the reaction Al(CH3)(Cp)* → Al(CH3)* + (Cp)* on Al/Ir-terminated IrAl(110) by harmonic transition-state theory on rev-vdW-DF2 (remark: this method missed its lab check on barriers) -> log10 k_f(200 °C) in s⁻¹ 8.9, log10 k_f(300 °C) in s⁻¹ 9.7, log10 k_f(400 °C) in s⁻¹ 10.3, log₁₀(k_−1/s⁻¹), reverse step, per site with θ = 1 for each reacting adsorbate, T = 300 °C 9.4
F-transfer step from adsorbed OC(O)CFO to the Cu(111) surface, OC(O)CFO* → OC(O)CO* + F* by harmonic transition-state theory on r²SCAN+rVV10//rev-vdW-DF2 (remark: the same calculation in rev-vdW-DF2 missed its lab check on barriers) -> log10 k_f(200 °C) in s⁻¹ 3.5, log10 k_f(300 °C) in s⁻¹ 5.1, log10 k_f(400 °C) in s⁻¹ 6.3, log₁₀(k_−1/s⁻¹), reverse step, per site with θ = 1 for each reacting adsorbate, T = 300 °C 6.4
dissociation of Al(N(CH3)2)Cl2* into AlCl2* and N(CH3)2* on Al-terminated γ-TiAl(110) by harmonic transition-state theory on rev-vdW-DF2 (remark: this method missed its lab check on barriers) -> log10 k_f(200 °C) in s⁻¹ 4.0, log10 k_f(300 °C) in s⁻¹ 5.7, log10 k_f(400 °C) in s⁻¹ 6.8, log₁₀(k_−1/s⁻¹), reverse step, per site with θ = 1 for each reacting adsorbate, T = 300 °C 8.2, log10 of the reaction probability per gas-surface collision at 300 °C 0.0
CH3C(CH3)NCCH(ads) → CH3C(CH2)NCCH(ads) + H(ads) on CoSi(100) with mixed Co/Si termination by harmonic transition-state theory on rev-vdW-DF2 (remark: this method missed its lab check on barriers) -> log10 k_f(200 °C) in s⁻¹ 9.0, log10 k_f(300 °C) in s⁻¹ 9.5, log10 k_f(400 °C) in s⁻¹ 9.8, log₁₀(k_−1/s⁻¹), reverse step, per site with θ = 1 for each reacting adsorbate, T = 300 °C 8.5, log10 of the reaction probability per gas-surface collision at 300 °C 0.0
formation of Co(TMEDA)Cl* and Al(C2H5)3Cl* from Co(TMEDA)Cl2* and Al(C2H5)3* over Al/Co-terminated CoAl(110), tmeda: tetramethylethylenediamine by harmonic transition-state theory on RPBE//rev-vdW-DF2 (remark: may include the slab's own magnetism; only an estimate, as no saddle converged) -> base-10 logarithm of the per-site forward rate constant in s⁻¹ at 200 °C and unit coverages -5.8, base-10 logarithm of the per-site forward rate constant in s⁻¹ at 300 °C and unit coverages -2.9, base-10 logarithm of the per-site forward rate constant in s⁻¹ at 400 °C and unit coverages -0.9
reaction of adsorbed Ti(CH3)2 with adsorbed H to form adsorbed Ti(CH3) and adsorbed CH4 on the Si-terminated (111) surface of TiSi2 in the C54 structure by harmonic transition-state theory on RPBE//rev-vdW-DF2 (remark: a lower path, on which other bonds change too, may exist) -> base-10 logarithm of the per-site forward rate constant in s⁻¹ at 200 °C and unit coverages 6.1, base-10 logarithm of the per-site forward rate constant in s⁻¹ at 300 °C and unit coverages 7.4, base-10 logarithm of the per-site forward rate constant in s⁻¹ at 400 °C and unit coverages 8.4, log₁₀(k_−1/s⁻¹), reverse step, per site with θ = 1 for each reacting adsorbate, T = 300 °C -3.2
surface reaction SiH2OH_ads → SiH2_ads + OH_ads over Ru(10-11) by harmonic transition-state theory on RPBE//rev-vdW-DF2 (remark: the barrier may be far too high, as the path may not begin at the reactant's lowest pose; no saddle, as the path falls straight to the products) -> log10 k_f(200 °C) in s⁻¹ -0.4, log10 k_f(300 °C) in s⁻¹ 1.8, log10 k_f(400 °C) in s⁻¹ 3.3, log₁₀(k_−1/s⁻¹), reverse step, per site with θ = 1 for each reacting adsorbate, T = 300 °C 8.5
reaction Ru(tmm)(CO)3* → Ru(tmm)(CO)2* + CO* on Al-terminated RuAl(100), tmm: trimethylenemethane by harmonic transition-state theory on rev-vdW-DF2 (remark: this method missed its lab check on barriers; DFT didn't follow the whole path) -> log10 k_f(200 °C) in s⁻¹ 8.5, log10 k_f(300 °C) in s⁻¹ 9.1, log10 k_f(400 °C) in s⁻¹ 9.5, log10 of the reaction probability per gas-surface collision at 300 °C 0.0
reaction N(CH3)2* + NH3* → HN(CH3)2* + NH2* on N-terminated ε-TaN(10-11) by harmonic transition-state theory on RPBE//rev-vdW-DF2 -> base-10 logarithm of the per-site forward rate constant in s⁻¹ at 200 °C and unit coverages 0.6, base-10 logarithm of the per-site forward rate constant in s⁻¹ at 300 °C and unit coverages 2.6, base-10 logarithm of the per-site forward rate constant in s⁻¹ at 400 °C and unit coverages 4.0, log₁₀(k_−1/s⁻¹), reverse step, per site with θ = 1 for each reacting adsorbate, T = 300 °C 1.1
RuH(PF3)* → RuH* + PF3* on Ru/Si-terminated RuSi(110) with the CsCl structure by harmonic transition-state theory on rev-vdW-DF2 (remark: this method missed its lab check on barriers) -> log10 k_f(200 °C) in s⁻¹ 0.9, log10 k_f(300 °C) in s⁻¹ 2.9, log10 k_f(400 °C) in s⁻¹ 4.3, log₁₀(k_−1/s⁻¹), reverse step, per site with θ = 1 for each reacting adsorbate, T = 300 °C 5.9
the reaction SiIN(C(CH3)(NCH3))(CH3)* → SiN(C(CH3)(NCH3))(CH3)* + I* on Si-terminated CoSi2(111) by harmonic transition-state theory on rev-vdW-DF2 (remark: this method missed its lab check on barriers) -> log10 k_f(200 °C) in s⁻¹ 5.6, log10 k_f(300 °C) in s⁻¹ 6.9, log10 k_f(400 °C) in s⁻¹ 7.8, log₁₀(k_−1/s⁻¹), reverse step, per site with θ = 1 for each reacting adsorbate, T = 300 °C 3.0
the reaction MoO2Br* → MoOBr* + O* on Mo/N-terminated β-Mo2N(001) by harmonic transition-state theory on rev-vdW-DF2 (remark: this method missed its lab check on barriers) -> log10 k_f(200 °C) in s⁻¹ 2.1, log10 k_f(300 °C) in s⁻¹ 4.0, log10 k_f(400 °C) in s⁻¹ 5.4, log₁₀(k_−1/s⁻¹), reverse step, per site with θ = 1 for each reacting adsorbate, T = 300 °C 5.9
the reaction CH2NH2* → CH2NH* + H* on Si-terminated MnP-type RhSi(011) (axes b < a < c) by harmonic transition-state theory on rev-vdW-DF2 (remark: this method missed its lab check on barriers) -> log10 k_f(200 °C) in s⁻¹ 4.6, log10 k_f(300 °C) in s⁻¹ 6.1, log10 k_f(400 °C) in s⁻¹ 7.1, log₁₀(k_−1/s⁻¹), reverse step, per site with θ = 1 for each reacting adsorbate, T = 300 °C 7.0
the reaction Ir(acac)3* → Ir(acac)2* + acac* on Ir(111) precovered with 1.9 acac per nm², 1.61 nm² cell, acac: acetylacetonate by harmonic transition-state theory on RPBE//rev-vdW-DF2 (remark: the barrier may be too high, as the path starts above the reactants' lowest state; DFT didn't follow the whole path; may be too fast, as any rise to the separated fragments isn't counted; the reactant is unbound in this method, so this means little) -> log10 k_f(200 °C) in s⁻¹ -49.3, log10 k_f(300 °C) in s⁻¹ -39.1, log10 k_f(400 °C) in s⁻¹ -31.9
SiBr3N(CH3)2(a) → SiBr2N(CH3)2(a) + Br(a) on the Si-terminated (10-12) face of TaSi2 by harmonic transition-state theory on r²SCAN+rVV10//rev-vdW-DF2 (remark: the same calculation in rev-vdW-DF2 missed its lab check on barriers) -> log10 k_f(200 °C) in s⁻¹ 6.3, log10 k_f(300 °C) in s⁻¹ 7.4, log10 k_f(400 °C) in s⁻¹ 8.1, log₁₀(k_−1/s⁻¹), reverse step, per site with θ = 1 for each reacting adsorbate, T = 300 °C -7.0, log10 of the reaction probability per gas-surface collision at 300 °C -4.4
step HI* + Cl* → HCl* + I* on the (111) facet of Rh by harmonic transition-state theory on r²SCAN+rVV10//rev-vdW-DF2 (remark: the same calculation in rev-vdW-DF2 missed its lab check on barriers; the slab's lower magnetic state isn't used) -> base-10 logarithm of the per-site forward rate constant in s⁻¹ at 200 °C and unit coverages 12.4, base-10 logarithm of the per-site forward rate constant in s⁻¹ at 300 °C and unit coverages 12.4, base-10 logarithm of the per-site forward rate constant in s⁻¹ at 400 °C and unit coverages 12.3, log₁₀(k_−1/s⁻¹), reverse step, per site with θ = 1 for each reacting adsorbate, T = 300 °C 7.2
elementary step MoO2Cl2* + H* → MoO2Cl* + HCl* on Mo(110) by harmonic transition-state theory on RPBE//rev-vdW-DF2 (remark: probably too high; only an estimate, as no saddle converged) -> base-10 logarithm of the per-site forward rate constant in s⁻¹ at 200 °C and unit coverages -9.6, base-10 logarithm of the per-site forward rate constant in s⁻¹ at 300 °C and unit coverages -5.3, base-10 logarithm of the per-site forward rate constant in s⁻¹ at 400 °C and unit coverages -2.3, log₁₀(k_−1/s⁻¹), reverse step, per site with θ = 1 for each reacting adsorbate, T = 300 °C 8.7
SiH2F* → SiH2* + F* on the Mo/Si-terminated (110) surface of tetragonal MoSi2 by harmonic transition-state theory on r²SCAN+rVV10//rev-vdW-DF2 (remark: the same calculation in rev-vdW-DF2 missed its lab check on barriers) -> log10 k_f(200 °C) in s⁻¹ 2.7, log10 k_f(300 °C) in s⁻¹ 4.6, log10 k_f(400 °C) in s⁻¹ 5.9, log₁₀(k_−1/s⁻¹), reverse step, per site with θ = 1 for each reacting adsorbate, T = 300 °C 5.0
AlH(CH3)2Cl(ads) → Al(CH3)2Cl(ads) + H(ads) on Al3Sc(111) with mixed Al/Sc termination by harmonic transition-state theory on optB88-vdW//rev-vdW-DF2 (remark: the same calculation in rev-vdW-DF2 missed its lab check on barriers) -> log10 k_f(200 °C) in s⁻¹ 11.2, log10 k_f(300 °C) in s⁻¹ 11.4, log10 k_f(400 °C) in s⁻¹ 11.6, log₁₀(k_−1/s⁻¹), reverse step, per site with θ = 1 for each reacting adsorbate, T = 300 °C 9.7
H-transfer step from adsorbed CH2C to the Co(0001) surface, CH2C* → CHC* + H* by harmonic transition-state theory on RPBE//rev-vdW-DF2 -> log10 k_f(200 °C) in s⁻¹ 5.3, log10 k_f(300 °C) in s⁻¹ 6.6, log10 k_f(400 °C) in s⁻¹ 7.5, log₁₀(k_−1/s⁻¹), reverse step, per site with θ = 1 for each reacting adsorbate, T = 300 °C 5.6
SiH2CH2CHCH2(ads) → CH2CHCH2(ads) + SiH2(ads) on mixed-terminated (Ni/Si) NiSi(111) by harmonic transition-state theory on rev-vdW-DF2 (remark: this method missed its lab check on barriers) -> log10 k_f(200 °C) in s⁻¹ 2.9, log10 k_f(300 °C) in s⁻¹ 4.6, log10 k_f(400 °C) in s⁻¹ 5.7, log₁₀(k_−1/s⁻¹), reverse step, per site with θ = 1 for each reacting adsorbate, T = 300 °C 0.3
MoOCl(a) → MoCl(a) + O(a) on the Si-terminated (110) face of Mo3Si by harmonic transition-state theory on rev-vdW-DF2 (remark: this method missed its lab check on barriers; no saddle was found on the path) -> log10 k_f(200 °C) in s⁻¹ 4.1, log10 k_f(300 °C) in s⁻¹ 5.8, log10 k_f(400 °C) in s⁻¹ 7.0, log₁₀(k_−1/s⁻¹), reverse step, per site with θ = 1 for each reacting adsorbate, T = 300 °C 8.3
reaction Ti(CH3CH(CH3)O)4(NH3)* → Ti(CH3CH(CH3)O)4(NH2)* + H* on N/Ti-terminated TiN(100) by harmonic transition-state theory on RPBE//rev-vdW-DF2 (remark: the barrier may be too low, as DFT didn't follow the whole path) -> log10 k_f(200 °C) in s⁻¹ -10.8, log10 k_f(300 °C) in s⁻¹ -6.5, log10 k_f(400 °C) in s⁻¹ -3.6, log₁₀(k_−1/s⁻¹), reverse step, per site with θ = 1 for each reacting adsorbate, T = 300 °C -11.1
surface reaction Al(Me-amd)(C2H5)(ads) → Al(Me-amd)(ads) + C2H5(ads) on RhAl(110) (Al/Rh termination), Me-amd: N,N'-dimethylacetamidinate by harmonic transition-state theory on RPBE//rev-vdW-DF2 -> log10 k_f(200 °C) in s⁻¹ 8.2, log10 k_f(300 °C) in s⁻¹ 9.2, log10 k_f(400 °C) in s⁻¹ 9.9, log₁₀(k_−1/s⁻¹), reverse step, per site with θ = 1 for each reacting adsorbate, T = 300 °C 5.0
the reaction Al(N(CH3)2)2* + TaF5* → Al(N(CH3)2)2F* + TaF4* on Al-terminated Al3Ta(110) by harmonic transition-state theory on optB88-vdW//rev-vdW-DF2 (remark: the same calculation in rev-vdW-DF2 missed its lab check on barriers) -> base-10 logarithm of the per-site forward rate constant in s⁻¹ at 200 °C and unit coverages 11.7, base-10 logarithm of the per-site forward rate constant in s⁻¹ at 300 °C and unit coverages 11.9, base-10 logarithm of the per-site forward rate constant in s⁻¹ at 400 °C and unit coverages 12.0, log₁₀(k_−1/s⁻¹), reverse step, per site with θ = 1 for each reacting adsorbate, T = 300 °C 4.0
PF3(ads) → PF2(ads) + F(ads) on NiAl(110) with mixed Al/Ni termination by harmonic transition-state theory on optB88-vdW//rev-vdW-DF2 (remark: the same calculation in rev-vdW-DF2 missed its lab check on barriers) -> log10 k_f(200 °C) in s⁻¹ 6.9, log10 k_f(300 °C) in s⁻¹ 8.0, log10 k_f(400 °C) in s⁻¹ 8.8, log₁₀(k_−1/s⁻¹), reverse step, per site with θ = 1 for each reacting adsorbate, T = 300 °C 5.8, log10 of the reaction probability per gas-surface collision at 300 °C -0.4
cyclo[CH2CH2CH2CH2CH2CH2CHCH]* → cyclo[CH2CH2CH2CHCH2CH2CHCH]* + H* on Al-terminated θ-CuAl2(001) by harmonic transition-state theory on optB88-vdW//rev-vdW-DF2 (remark: the same calculation in rev-vdW-DF2 missed its lab check on barriers) -> log10 k_f(200 °C) in s⁻¹ -6.7, log10 k_f(300 °C) in s⁻¹ -3.4, log10 k_f(400 °C) in s⁻¹ -1.0, log₁₀(k_−1/s⁻¹), reverse step, per site with θ = 1 for each reacting adsorbate, T = 300 °C -0.3, log10 of the reaction probability per gas-surface collision at 300 °C -10.4
reaction Hf(N(CH3)2)2(NH2)* + H* → Hf(N(CH3)2)(NH2)* + HN(CH3)2* on Hf/N-terminated HfN(100) by harmonic transition-state theory on rev-vdW-DF2 (remark: this method missed its lab check on barriers; the program warned about an electronic state; a lower minimum lies just before the saddle; only an estimate, as no saddle converged) -> base-10 logarithm of the per-site forward rate constant in s⁻¹ at 200 °C and unit coverages -3.1, base-10 logarithm of the per-site forward rate constant in s⁻¹ at 300 °C and unit coverages 0.0, base-10 logarithm of the per-site forward rate constant in s⁻¹ at 400 °C and unit coverages 2.2
Ni(CH3C(O)CHC(CH2)O)(acac)* → Ni(acac)* + CH3C(O)CHC(CH2)O* on the Ni(111) surface, acac: acetylacetonate by harmonic transition-state theory on optB88-vdW//rev-vdW-DF2 (remark: the same calculation in rev-vdW-DF2 missed its lab check on barriers) -> log10 k_f(200 °C) in s⁻¹ 3.4, log10 k_f(300 °C) in s⁻¹ 5.2, log10 k_f(400 °C) in s⁻¹ 6.4, log₁₀(k_−1/s⁻¹), reverse step, per site with θ = 1 for each reacting adsorbate, T = 300 °C 8.6
the reaction cyclo[C(CCH2)CHCHCHCH]* → cyclo[C(C)CHCHCHCH]* + CH2* on Ni-terminated δ-Ni2Si(100) (axes b < a < c) by harmonic transition-state theory on r²SCAN+rVV10//rev-vdW-DF2 (remark: the same calculation in rev-vdW-DF2 missed its lab check on barriers) -> log10 k_f(200 °C) in s⁻¹ -0.1, log10 k_f(300 °C) in s⁻¹ 2.1, log10 k_f(400 °C) in s⁻¹ 3.7, log₁₀(k_−1/s⁻¹), reverse step, per site with θ = 1 for each reacting adsorbate, T = 300 °C 8.0, log10 of the reaction probability per gas-surface collision at 300 °C 0.0